Simulation summary

Formula, Space group, Case, Theory, Remark, Result, measured
KRbO, "F-43m, #216", -, DFT (LDA), -, mean electron mass 0.36 electron masses, -
SnGaYZn, "Pmmm, #47", -, vdW-DF3-opt2, doubtful, mean Fermi velocity 6.464 10⁵ m/s, -
Ti3InZn2, P4/mmm, -, DFT (LDA), -, density of states within about 0.2 eV of the Fermi level 1.003 states/eV per atom, -
V4MoAl, P4/mmm, -, DFT-PBEsol, -, resistivity at 300 K 30.0 μΩ cm, -
wurtzite ZnS, "P63mc, #186", "(10-10)-plane biaxial strain: +2%, cell clamped out of plane", DD-RSH-CAM, -, calculated smallest direct gap 3.729 eV, "unstrained ZnS (2H, P63mc): band gap 3.91 eV (2 K, gap at Gamma)"
ZnCaSi, "P4/nmm, #129", -, AM05, doubtful: it includes the strain energy of another functional's geometry, energy of formation -0.41 eV per atom, -
B4P3Sb, "Amm2, #38", uniaxial [100] strain of +0.75%, DFT-r2SCAN, -, "energy relative to the unstrained cell 0.714 meV/atom; uniaxial stress, positive in tension 2.429 GPa", -
GaAl4NPAs3, "Cm, #8", -, DFT-HSE06, -, energy of formation -0.57 eV per atom, -